FeCo2PdB4 (Pm) by PBE (remark: doubtful) => electronic DOS in a window of about ±0.2 eV centered on the Fermi energy 0.230 states/eV per atom
PbSiGe2 (P3m1), at the lattice parameters of SnSiGe2 by optB88-vdW => electronic DOS in a window of about ±0.2 eV centered on the Fermi energy 0.175 states/eV per atom
Cr3Si (Pm-3n), sheared by +6.75% between the [110] and [001] axes by PBEsol => electronic DOS in a window of about ±0.2 eV centered on the Fermi energy 0.687 states/eV per atom, E(ε) − E(0) 24.67 meV per atom, tangential stress 10.39 GPa
TaSnS3Se (P3m1) by LAK => electronic DOS in a window of about ±0.2 eV centered on the Fermi energy 0.429 states/eV per atom
PdPtCo2O4 (C2/m), +1% uniaxial deformation along [001] by PBE => electronic DOS in a window of about ±0.2 eV centered on the Fermi energy 0.212 states/eV per atom, uniaxial tensile stress (negative in compression) 2.534 GPa
TiMoTe4, two-dimensional structure, uniaxial Δa/a0 = +1%, with a the shortest lattice vector by PBEsol => electronic DOS in a window of about ±0.2 eV centered on the Fermi energy 0.697 states/eV per atom, E(ε) − E(0) 0.636 meV per atom, uniaxial membrane stress (negative in compression) 0.543 N/m
TiW2 (Cmmm), +0.75% biaxial strain parallel to (001) by PBE => electronic DOS in a window of about ±0.2 eV centered on the Fermi energy 1.001 states/eV per atom, E(ε) − E(0) 1.681 meV per atom, mean biaxial stress (tension positive) 2.321 GPa
TiNbAlC (P-3m1), +1.2% uniaxial strain along [1-100] by PBE (remark: doubtful: the k-mesh, or the interpolation on it, may be too coarse) => electronic DOS in a window of about ±0.2 eV centered on the Fermi energy 0.319 states/eV per atom
Ga2Al2N2AsP (P2), +1% biaxial strain in the (001) plane by r2SCAN (remark: doubtful) => electronic DOS in a window of about ±0.2 eV centered on the Fermi energy 0.063 states/eV per atom
Ta3Mo5 (Pmmm), +1.5% biaxial strain in the (010) plane by PBEsol => electronic DOS in a window of about ±0.2 eV centered on the Fermi energy 0.558 states/eV per atom, E(ε) − E(0) 7.649 meV per atom, mean biaxial stress (tension positive) 5.259 GPa
AuCu3-type ScIn3 (Pm-3m) by PBE+SOC => electronic DOS in a window of about ±0.2 eV centered on the Fermi energy 0.498 states/eV per atom, Fermi velocity averaged over the Fermi surface 6.307 10⁵ m/s
VTi2ZrN4 (P2/m), +2% biaxial strain parallel to (010) by PBEsol => electronic DOS in a window of about ±0.2 eV centered on the Fermi energy 0.448 states/eV per atom, spin polarization around the Fermi energy -0.82 %, largest single-site spin moment (m_max) 0.834 Bohr magnetons, E(ε) − E(0) 13.09 meV per atom, mean biaxial stress (tension positive) 10.71 GPa
Ge2SbGaTe5 (P3m1), at 4 GPa by LDA => electronic DOS in a window of about ±0.2 eV centered on the Fermi energy 0.288 states/eV per atom
WNbS4 (P-6m2), at the lattice parameters of WReS4 by r2SCAN => electronic DOS in a window of about ±0.2 eV centered on the Fermi energy 0.386 states/eV per atom
Hf2CN (R-3m) by r2SCAN => electronic DOS in a window of about ±0.2 eV centered on the Fermi energy 0.207 states/eV per atom, Fermi velocity averaged over the Fermi surface 9.717 10⁵ m/s
Bi2CoAlO6 (P4/mmm) by PBE => electronic DOS in a window of about ±0.2 eV centered on the Fermi energy 0.299 states/eV per atom, spin polarization around the Fermi energy -57.92 %, largest single-site spin moment (m_max) 0.521 Bohr magnetons